Simulation summary

r²SCAN run on Li6MgGa2 [R-3m, #166] finished: formation energy = -0.20 eV per atom
r²SCAN run on Ta3Mn7FeAl [P3m1, #156] finished: formation energy = -0.06 eV per atom
r²SCAN run on Pr2Pd3P4 [P-4m2, #115] finished: formation energy = -1.09 eV per atom
r2SCAN+rVV10 run on RbSrCl3 [R-3, #148] finished: formation energy = -2.63 eV per atom
r²SCAN run on Nb3P2 [P4/m, #83] finished: formation energy = -0.96 eV per atom
r2SCAN+U run on Ti3SnO8 [P2, #3] finished: formation energy = -2.95 eV per atom
r²SCAN run on Sr6YAl(BO3)6 [R-3, #148] finished: formation energy = -3.15 eV per atom
r²SCAN run on RbGd2CuTe4 [Cmcm] finished: formation energy = -1.36 eV per atom